Simulation summary

When the reaction HfH3* + F* + SiH4(g) → HfH4* + SiH3F(g) at a top Hf atom (originally bonded to 6 F) on amorphous HfF4 (1.39 nm² cell) is calculated with rev-vdW-DF2//r2SCAN+rVV10 (remark: not checked against measurements; includes a rearrangement of the surface; one site of one small amorphous model), the reaction energy of ligand uptake is 0.99 eV.

When the reaction Hf(NMe2)2* + F* + HNMe2(g) → Hf(NMe2)3* + HF(g) at a top Hf atom (originally bonded to 6 F) on amorphous form of HfOF$_{2}$ (1.39 nm² cell) is calculated with rev-vdW-DF2//r2SCAN+rVV10 (remark: not checked against measurements; one site of one small amorphous model), the reaction energy of ligand uptake is 1.22 eV.

We ran r2SCAN+rVV10 on the reaction Hf(PMe3)* + PMe3(g) → Hf(PMe3)2* at a top Hf atom (originally bonded to 6 F; already out on the surface, 6.3 Å from its lattice site) on fluorinated monoclinic HfO2(-111), with 18.3 F per nm² (in a rebuilt form of the surface, 1.31 nm² cell) (remark: not checked against measurements; a state may be metastable; the surface has many rebuilt forms, and lower ones may exist; the surface is metastable, as it has a lower form) and found that its reaction energy of ligand uptake is -1.45 eV.

When the reaction Y(dmae)2* + Hdmae(g) → Y(dmae)3* + H* (on O) (dmae = 2-dimethylaminoethoxide) at a top Y atom (originally bonded to 5 O) on bare bixbyite Y2O3(111) (1.94 nm² cell) is calculated with r2SCAN+rVV10 (remark: not checked against measurements; a state may be metastable), the reaction energy of ligand uptake is -2.01 eV.

We ran HSE06-D3(BJ)//r2SCAN+rVV10 on the reaction Hf(acac)3* + F* + Hacac(g) → Hf(acac)4* + HF(g) at a top Hf atom (originally bonded to 6 F) on HfF$_{4}$ ($\bar{1}$11) surface (1.78 nm² cell) (remark: not checked against measurements; a state may be metastable; crowded by its periodic images) and found that its reaction energy of ligand uptake is 0.53 eV.

We ran RPBE//r2SCAN+rVV10 on the reaction Al* + F* + iPrOH(g) → Al(OiPr)* + HF(g) at a top Al atom (originally bonded to 3 F and 3 O) on fluorinated α-Al$_{2}$O$_{3}$(0001) with 10.2 F/nm² (in a rebuilt form of the surface, 1.37 nm² cell) (remark: not checked against measurements; the surface has many rebuilt forms, and lower ones may exist) and found that its reaction energy of ligand uptake is -0.17 eV.

When the reaction Si(HCOO)* + HCOOH(g) → Si(HCOO)2* + H* (on O) at a top Si atom (originally bonded to 4 O) on amorphous SiO$_{2}$ with 1.4 free OH groups per square nanometre (1.45 nm² cell) is calculated with HSE06-D3(BJ)//r2SCAN+rVV10 (remark: not checked against measurements; a state may be metastable; another Si also takes a fifth neighbour, which the equation doesn't show; one patch of a glass that a learned potential made; the site is in a strained three-membered ring; the surface is metastable, as it has a lower form), the reaction energy of ligand uptake is -0.54 eV.

We ran r2SCAN+rVV10 on the reaction Mg(OiPr)* + iPrOH(g) → Mg(OiPr)2* + H* (on O) at a top Mg atom (originally bonded to 5 O) on clean MgO(100) surface (1.41 nm² cell) (remark: not checked against measurements; a state may be metastable) and found that its reaction energy of ligand uptake is -1.74 eV.

When the reaction Sc(NMe2)* + F* + Ga(NMe2)3(g) → Sc(NMe2)2* + GaF(NMe2)2(g) at a top Sc atom (originally bonded to 6 F) on ScF$_{3}$(100) surface at a six-coordinate site (1.62 nm² cell) is calculated with rev-vdW-DF2//r2SCAN+rVV10 (remark: not checked against measurements; a state may be metastable), the reaction energy of ligand uptake is 0.68 eV.

When the reaction Cu(Me2amd)* + Cl* + H(Me2amd)(g) → Cu(Me2amd)2* + HCl(g) (Me2amd = N,N'-dimethylacetamidinate) at a top Cu atom (originally bonded to 4 Cl) on CuCl$_{2}$ (001) surface (1.67 nm² cell) is calculated with RPBE//r2SCAN+rVV10 (remark: not checked against measurements; a ligand is more a radical than an anion; a lower magnetic state may exist; a state is an ion pair, not a neutral adsorbed molecule; a state may be metastable; an electron also moves, which the equation doesn't show; its electronic state is in doubt), the reaction energy of ligand uptake is -0.03 eV.

We ran rev-vdW-DF2//r2SCAN+rVV10 on the reaction BaCl* + F* + HCl(g) → BaCl2* + HF(g) at a top Ba atom (originally bonded to 7 F) on BaF$_{2}$ (111) surface (1.48 nm² cell) (remark: not checked against measurements) and found that its reaction energy of ligand uptake is -0.13 eV.

When the reaction ZrBr* + F* + HBr(g) → ZrBr2* + HF(g) at a top Zr atom (originally bonded to 6 F) on amorphous form of ZrF$_{4}$ (1.39 nm² cell) is calculated with r2SCAN+rVV10 (remark: not checked against measurements; one site of one small amorphous model), the reaction energy of ligand uptake is 0.67 eV.

When the reaction Pd* + Cl* + H(Me2amd)(g) → Pd(Me2amd)* + HCl(g) (Me2amd = N,N'-dimethylacetamidinate) at a top Pd atom (originally bonded to 4 Cl) on α-PdCl2(110) (1.55 nm² cell) is calculated with HSE06-D3(BJ)//r2SCAN+rVV10 (remark: not checked against measurements), the reaction energy of ligand uptake is 0.47 eV.

When the reaction Ga(CH3COO)* + Cl* + CH3COOH(g) → Ga(CH3COO)2* + HCl(g) at a top Ga atom (originally bonded to 3 N and 2 Cl) on GaN(0001) with three Cl for every four top Ga atoms (1.05 nm² cell) is calculated with ωB97M-V//r2SCAN+rVV10 (remark: not checked against measurements; a state may be metastable; the polar slab has an unscreened field), the reaction energy of ligand uptake is 3.21 eV.

When the reaction Ga(C2H5)2* + F* + Zn(C2H5)2(g) → Ga(C2H5)3* + ZnF(C2H5)(g) at a top Ga atom (originally bonded to 5 F) on five-coordinate site of GaF$_{3}$(01$\bar{1}$2) (2.01 nm² cell) is calculated with HSE06-D3(BJ)//r2SCAN+rVV10 (remark: not checked against measurements; a state may be metastable), the reaction energy of ligand uptake is 0.41 eV.

We ran HSE06-D3(BJ)//r2SCAN+rVV10 on the reaction Ca* + pyridine(g) → Ca(py)* (py = pyridine) at a top Ca atom (originally bonded to 7 F) on CaF2(111) (1.52 nm² cell) (remark: not checked against measurements) and found that its reaction energy of ligand uptake is -0.74 eV.

When the reaction Al* + F* + H2O(g) → Al(OH)* + HF(g) at the added Al atom (originally bonded to 5 F) on α-AlF$_{3}$(01$\bar{1}$2) carrying one AlF$_{3}$ adspecies (1.92 nm² cell) is calculated with rev-vdW-DF2//r2SCAN+rVV10 (remark: not checked against measurements), the reaction energy of ligand uptake is 0.06 eV.

We ran rev-vdW-DF2//r2SCAN+rVV10 on the reaction Ti(CH3COO)3* + CH3COOH(g) → Ti(CH3COO)4* + H* (on O) at a top Ti atom (originally bonded to 5 O) on pristine anatase TiO$_{2}$(101) (1.55 nm² cell) (remark: not checked against measurements; a state may be metastable; the last uptake includes an O atom's return to its site) and found that its reaction energy of ligand uptake is -1.02 eV.

We ran rev-vdW-DF2//r2SCAN+rVV10 on the reaction Fe(CO)* + CO(g) → Fe(CO)2* at a top Fe atom (originally bonded to 5 Cl) on FeCl2(10-14) (1.50 nm² cell) (remark: not checked against measurements; another spin state is close in energy; its electronic state is in doubt) and found that its reaction energy of ligand uptake is -0.95 eV.

When the reaction NiCl2* + CO(g) → NiCl2(CO)* at the added Ni atom (originally bonded to 3 Ni) on Ni(111) with one atom added on the surface (1.30 nm² cell) is calculated with rev-vdW-DF2//r2SCAN+rVV10 (remark: not checked against measurements; a state may be metastable), the reaction energy of ligand uptake is -1.58 eV.

When the reaction In* + CH3OH(g) → In(OCH3)* + H* (on O) at a top In atom (originally bonded to 5 O) on bare bixbyite In2O3(111) (1.78 nm² cell) is calculated with rev-vdW-DF2//r2SCAN+rVV10 (remark: not checked against measurements; a state may be metastable), the reaction energy of ligand uptake is -1.37 eV.

When the reaction Sn(CH3COO)3* + F* + CH3COOH(g) → Sn(CH3COO)4* + HF(g) at a top Sn atom (originally bonded to 6 F) on SnF$_{4}$ (001) surface (1.65 nm² cell) is calculated with RPBE//r2SCAN+rVV10 (remark: not checked against measurements), the reaction energy of ligand uptake is 0.21 eV.

We ran r2SCAN+rVV10 on the reaction Fe(CH3)* + F* + CH4(g) → Fe(CH3)2* + HF(g) at a top Fe atom (originally bonded to 5 F) on FeF3(01-12) at its fivefold site (1.33 nm² cell) (remark: not checked against measurements; a state may be metastable; its electronic state is in doubt) and found that its reaction energy of ligand uptake is 2.07 eV.

When the reaction In(N2H4)* + N2H4(g) → In(N2H4)2* at a top In atom (originally bonded to 6 F) on InF$_{3}$ (01$\bar{1}$2) surface (1.17 nm² cell) is calculated with r2SCAN+rVV10 (remark: not checked against measurements; a state may be metastable), the reaction energy of ligand uptake is -1.48 eV.

We ran r2SCAN+rVV10 on the reaction Zn(PMe3)* + PMe3(g) → Zn(PMe3)2* at a top Zn atom (originally bonded to 5 F) on ZnF$_{2}$ (110) surface (1.65 nm² cell) (remark: not checked against measurements; a state may be metastable) and found that its reaction energy of ligand uptake is 0.11 eV.

We ran RPBE//r2SCAN+rVV10 on the reaction La* + Cl* + Hdmae(g) → La(dmae)* + HCl(g) (dmae = 2-dimethylaminoethoxide) at a top La atom (originally bonded to 8 Cl) on LaCl3(10-10) (1.96 nm² cell) (remark: not checked against measurements) and found that its reaction energy of ligand uptake is 0.45 eV.

When the reaction Cu* + Cl* + H(Me2amd)(g) → Cu(Me2amd)* + HCl(g) (Me2amd = N,N'-dimethylacetamidinate) at a top Cu atom (originally bonded to 3 Cl) on CuCl (110) surface (1.60 nm² cell) is calculated with RPBE//r2SCAN+rVV10 (remark: not checked against measurements; the whole slab distorted, so it may not be the real surface), the reaction energy of ligand uptake is 0.87 eV.

When the reaction Y(acac)* + F* + Sn(acac)2(g) → Y(acac)2* + SnF(acac)(g) at the added Y atom (originally bonded to 6 F) on YF3(010) with one added YF3 unit (1.66 nm² cell) is calculated with HSE06-D3(BJ)//r2SCAN+rVV10 (remark: not checked against measurements), the reaction energy of ligand uptake is -0.17 eV.

We ran HSE06-D3(BJ)//r2SCAN+rVV10 on the reaction Mn(SCH3)* + Cl* + CH3SH(g) → Mn(SCH3)2* + HCl(g) at a top Mn atom (originally bonded to 5 Cl) on MnCl$_{2}$ (10$\bar{1}$4) surface (1.58 nm² cell) (remark: not checked against measurements) and found that its reaction energy of ligand uptake is 0.37 eV.

We ran HSE06-D3(BJ)//r2SCAN+rVV10 on the reaction Li* + F* + Htfac(g) → Li(tfac)* + HF(g) (tfac = trifluoroacetylacetonate) at a top Li atom (originally bonded to 5 F) on LiF(100) (1.18 nm² cell) (remark: not checked against measurements) and found that its reaction energy of ligand uptake is 0.66 eV.

We ran RPBE//r2SCAN+rVV10 on the reaction Mg* + F* + Hacnac(g) → Mg(acnac)* + HF(g) (acnac = 4-iminopent-2-en-2-olate) at a top Mg atom (originally bonded to 5 F) on MgF2(110) (1.58 nm² cell) (remark: not checked against measurements) and found that its reaction energy of ligand uptake is 0.65 eV.

We ran r2SCAN+rVV10 on the reaction Cr* + F* + HCl(g) → CrCl* + HF(g) at a top Cr atom (originally bonded to 5 F) on CrF3(01-12) at its fivefold site (1.27 nm² cell) (remark: not checked against measurements; a state may be metastable) and found that its reaction energy of ligand uptake is -0.17 eV.